Calculated properties

[HSE06] ZnSiAsP (I212121): ZnSiP2–ZnSiAs2 mixing energy (I-42d endmembers as reference) = 8.557 meV atom⁻¹